DFT results

When Cs<sub>2</sub>CuPS<sub>4</sub> (Fddd, No. 70) is calculated with r2SCAN+rVV10, the hole eff. mass (a direction) is 1.5 m₀, the m<sub>h</sub>* along c is 3.7 m₀ and the b-axis hole effective mass is 9.1 m₀.

When B2 ScCd is calculated with r2SCAN meta-GGA, the average Bader volume per Sc atom is 13.2 Å^3 and the average Bader volume per Cd atom is 30.5 Å^3.

When TaMoTe<sub>4</sub> (Pmn2<sub>1</sub>, No. 31) is calculated with HSE06 hybrid DFT, the computed bandgap energy is 0.0 eV.

We ran r2SCAN meta-GGA on YSn3 (I4/mmm) and found that its real permittivity ε′ at 633 nm is -18 and its imaginary dielectric function ε<sub>2</sub>(633 nm) is 24.

We ran r2SCAN meta-GGA on Y<sub>3</sub>Ni<sub>5</sub>Al<sub>19</sub> (Cmcm, No. 63) and found that its minimum Ni–Al interatomic distance is 2.35 Å, its closest Al–Al contact distance is 2.59 Å and its minimum Y–Al interatomic distance is 3.04 Å.

We ran r2SCAN+rVV10 on KPdPSe4 (I4/mcm) and found that its hole effective mass in the ab plane is 1.8 m₀ and its m<sub>h</sub>* along c is 1.3 m₀.

We ran r2SCAN meta-GGA on the 99Ru Mössbauer spectrum of Y<sub>2</sub>Ru<sub>3</sub>Zn (R-3m, No. 166) and found that its Ru isomer shift relative to Ru metal is 0.01 mm/s, its Mössbauer quadrupole coupling of ruthenium is -0.36 mm/s, its ruthenium electric field gradient (V<sub>zz</sub>) is -4.68 ×10²¹ V/m² and its EFG asymmetry parameter η at the Ru site is 0.71.

We ran r2SCAN meta-GGA on Rb<sub>3</sub>CaHg<sub>2</sub>F<sub>9</sub> (P-3m1, No. 164) and found that its mean Bader effective charge Q<sub>B</sub> of Rb is 0.92 e, its mean Bader effective charge Q<sub>B</sub> of Ca is 1.66 e, its mean Bader effective charge Q<sub>B</sub> of Hg is 1.31 e and its mean Bader effective charge Q<sub>B</sub> of F is -0.78 e.